With r²SCAN+rVV10, we obtain for the etch step (*Si)SiHF2 + HCl(g) → *SiH + SiHClF2(g) (HCl breaking the last Si-Si back bond) on Si(111) surface with each topmost Si atom bonded to one H atom (in-plane cell area of 1.15 nm²) a length of the new Si-H bond in the product of 1.50 Å.